Simulation summary

HSE06 on r²SCAN geometries predicts that a Zn atom (bonded to 4 O; 3.75 Å from the defect) at interstitial H (charge -1; as H on metal; nearest metals Zn at 1.7 Å, Zn at 1.8 Å, Zn at 2.8 Å, Zn at 3.1 Å and In at 3.5 Å) in amorphous oxide of In and Zn in the atomic ratio 1:1 (remark: such values missed their lab check; a learned potential made the glass; usually not the lowest form at this charge) has a quadrupole coupling C_Q of ⁶⁷Zn of 15.7 MHz.

r2SCAN meta-GGA predicts that a Zn atom (bonded to 4 O at 1.94 to 2.04 Å) (the higher in coupling of 2 such) in amorphous In-Ga-Zn-O (In:Ga:Zn = 1:3:6) (defect-free, quenched sample 6) (remark: such values missed their lab check; a learned potential made the glass) has a quadrupole coupling C_Q of ⁶⁷Zn of 17.7 MHz and a field-gradient asymmetry η of 0.59.

LAK on r²SCAN geometries predicts that a Zn atom (bonded to 4 O; 3.89 Å from the defect) at an O vacancy holding one H (charge -1; as H on metal; the missing O was bonded to 2 In and 1 Ga; nearest metals Ga at 1.6 Å, In at 1.7 Å, In at 2.4 Å, Zn at 3.3 Å and Zn at 3.7 Å) in amorphous In-Ga-Zn oxide (In:Ga:Zn = 5:1:6) (remark: such values missed their lab check; a learned potential made the glass; it may ionize in a larger cell; metals trap two of the electrons, and in HSE06 such forms are almost never as stable as charge +1) has a quadrupole coupling C_Q of ⁶⁷Zn of -23.9 MHz.

LAK on r²SCAN geometries predicts that a Zn atom (bonded to 5 O; to 4 O without the defect; 2.28 Å from the defect) at interstitial H (charge -1; as a hydroxyl; nearest metals Zn at 2.3 Å, Zn at 2.5 Å, Zn at 2.5 Å, Zn at 2.5 Å and In at 2.8 Å) in amorphous oxide of In and Zn in the atomic ratio 1:5 (remark: such values missed their lab check; a learned potential made the glass; it may ionize in a larger cell; metals trap two of the electrons, and in HSE06 such forms are almost never as stable as charge +1; includes a lasting rearrangement of the glass) has a quadrupole coupling C_Q of ⁶⁷Zn of -19.1 MHz.

HSE06 on r²SCAN geometries predicts that a Zn atom (bonded to 4 O; 3.93 Å from the defect) at an O vacancy holding one H (charge +1; as H on metal; the missing O was bonded to 2 In, 1 Ga and 1 Zn; nearest metals Ga at 1.7 Å, In at 2.2 Å, In at 2.5 Å, Zn at 2.5 Å and Ga at 3.2 Å) in amorphous In-Ga-Zn oxide (In:Ga:Zn = 2:1:3) (remark: such values missed their lab check; a learned potential made the glass) has a quadrupole coupling C_Q of ⁶⁷Zn of -21.3 MHz.

r2SCAN meta-GGA gives a Zn atom (bonded to 4 O at 1.93 to 2.01 Å) in amorphous In-Zn oxide (In:Zn = 1:2) (defect-free, quenched sample 3) (remark: such values missed their lab check; a learned potential made the glass) a quadrupole coupling C_Q of ⁶⁷Zn of -14.8 MHz and a field-gradient asymmetry η of 0.47.

r2SCAN meta-GGA predicts that a Zn atom (bonded to 4 O; 3.74 Å from the defect) at interstitial H (charge -1; as a hydroxyl; nearest metals Zn at 2.4 Å, Zn at 2.4 Å, Zn at 2.6 Å, Zn at 2.7 Å and Zn at 3.2 Å) in amorphous oxide of Ga and Zn in the atomic ratio 1:1 (remark: such values missed their lab check; a learned potential made the glass; metals trap two of the electrons; includes a lasting rearrangement of the glass) has a quadrupole coupling C_Q of ⁶⁷Zn of -27.5 MHz and a field-gradient asymmetry η of 0.82.

HSE06 on r²SCAN geometries gives a Zn atom (bonded to 4 O; 2.31 Å from the defect) at an O vacancy (charge 0; the missing O was bonded to 1 Ga and 3 Zn; nearest metals Zn at 1.6 Å, Zn at 1.7 Å, Ga at 1.8 Å, Zn at 2.3 Å and Zn at 3.5 Å) in amorphous oxide of Ga and Zn in the atomic ratio 1:2 (remark: such values missed their lab check; a learned potential made the glass) a quadrupole coupling C_Q of ⁶⁷Zn of 29.2 MHz.

r2SCAN meta-GGA gives a Zn atom (bonded to 4 O at 1.89 to 2.03 Å) in amorphous oxide of Ga and Zn in the atomic ratio 1:5 (defect-free, quenched sample 3) (remark: such values missed their lab check; a learned potential made the glass; the sign means little, as η is near 1) a quadrupole coupling C_Q of ⁶⁷Zn of 15.3 MHz and a field-gradient asymmetry η of 0.91.

HSE06 on r²SCAN geometries predicts that a Zn atom (bonded to 3 O; to 4 O without the defect; 2.45 Å from the defect) at an O vacancy with one H 2.6 Å away (charge -1; as H on metal; the missing O was bonded to 2 In and 2 Zn; the metals nearest to the vacant site are Zn at 1.6 Å, In at 1.9 Å, In at 2.1 Å, Zn at 2.5 Å and Zn at 3.5 Å) in amorphous In-Ga-Zn-O (In:Ga:Zn = 2:1:1) (remark: such values missed their lab check; a learned potential made the glass; metals trap two of the electrons, and in HSE06 such forms are almost never as stable as charge +1) has a quadrupole coupling C_Q of ⁶⁷Zn of 55.0 MHz.

LAK on r²SCAN geometries predicts that a Zn atom (bonded to 4 O; 2.93 Å from the defect) at an O vacancy holding one H (charge -1; as H on metal; the missing O was bonded to 1 In and 3 Zn; nearest metals Zn at 1.9 Å, Zn at 2.1 Å, Zn at 2.1 Å, In at 2.2 Å and Zn at 3.1 Å) in amorphous In-Zn oxide (In:Zn = 1:3) (remark: such values missed their lab check; a learned potential made the glass; it may ionize in a larger cell; metals trap two of the electrons, and in HSE06 such forms are almost never as stable as charge +1) has a quadrupole coupling C_Q of ⁶⁷Zn of 16.6 MHz.

HSE06 on r²SCAN geometries gives a Zn atom (bonded to 5 O at 1.96 to 2.20 Å) in amorphous In-Ga-Zn-O (In:Ga:Zn = 3:2:1) (defect-free, quenched sample 6) (remark: such values missed their lab check; a learned potential made the glass) a quadrupole coupling C_Q of ⁶⁷Zn of 30.3 MHz.